{"formula": "reaction of BBr₃ with Si₂Cl₆ to form BBr₂SiCl₃ and SiBrCl₃ in the gas phase", "xc": "ωB97X-D3(BJ)", "d(B–Si) of the new bond in the first product [Å]": 2.00, "first-product Mayer bond order for the newly created B–Si bond": 0.91, "B Hirshfeld charge (first product) [e]": 0.01, "d(Si–Br) of the new bond in the second product [Å]": 2.18, "Mayer bond order of the second product's new silicon–bromine bond": 1.25, "charge on the silicon centre in the second product by Hirshfeld partitioning [e]": 0.32}